DFT results

[r2SCAN+rVV10] Tl (P63/mmc): net magnetic moment = 0.0 μB/atom
[HSE06 hybrid DFT] In2GeTe (I-42d): net magnetic moment = 0.0 μB/atom
[r2SCAN+rVV10] AuCd₃ (P6₃cm): net magnetic moment = 0.0 μB/atom
[r2SCAN meta-GGA] Ruddlesden-Popper Sr₃Fe₂O₇ (remark: the magnetic order is undecided): net magnetic moment = 0.0 μB/atom
[r2SCAN meta-GGA] Sc₇ZrB₂₄O₄₈ (P1) (remark: the magnetic order is undecided): net magnetic moment = 0.0 μB/atom
[HSE06+D3] ReTe2 (P-1): net magnetic moment = 0.0 μB/atom
[HSE06 hybrid DFT] In₄GeSe₄ (Pa3̄): net magnetic moment = 0.0 μB/atom
[r2SCAN+U] RbYMnWO₆ (P2₁): net magnetic moment = 0.0 μB/atom
[r2SCAN meta-GGA] AgGePS (Pca2₁): net magnetic moment = 0.0 μB/atom
[r2SCAN meta-GGA] SmAgSi (P6̄2m) (remark: 4f moments left out): net magnetic moment = 0.0 μB/atom
[r2SCAN+U] CaV₄O₈ (C2/m) (remark: the magnetic order is undecided): net magnetic moment = 0.5 μB/atom
[r2SCAN meta-GGA] CrB4 (Pnnm): net magnetic moment = 0.0 μB/atom
[HSE06 hybrid DFT] LaAgO₂ (R3̄m): net magnetic moment = 0.0 μB/atom
[HSE06 hybrid DFT] Cs2ZnSe2 (Ibam): net magnetic moment = 0.0 μB/atom
[r2SCAN meta-GGA] PtCuGe₂₄Si₃₂P₆ (P1) (remark: the magnetic order is undecided): net magnetic moment = 0.0 μB/atom
[HSE06 hybrid DFT] AgV₃O₈ (P2₁/m): net magnetic moment = 0.0 μB/atom
[r2SCAN meta-GGA] Zr₅N₃ (C2/c): net magnetic moment = 0.0 μB/atom
[r2SCAN meta-GGA] Pa₁₅SnN₁₆ (Im3̄m): net magnetic moment = 0.0 μB/atom
[r2SCAN+U] ABW-type CsFeSiO₄: net magnetic moment = 0.0 μB/atom
[r2SCAN meta-GGA] MgCdSn₂As₄ (I4̄): net magnetic moment = 0.0 μB/atom
[HSE06 hybrid DFT] beta-ZnP2 (P21/c): net magnetic moment = 0.0 μB/atom
[r2SCAN meta-GGA] Lu₇Y₈CoO₁₆(O₂)₈ (Cm) (remark: the magnetic order is undecided): net magnetic moment = 0.1 μB/atom
[r2SCAN meta-GGA] wittichenite (BiCu₃S₃): net magnetic moment = 0.0 μB/atom
[r2SCAN meta-GGA] LiCo₃Ga₄ (Pmmm): net magnetic moment = 0.0 μB/atom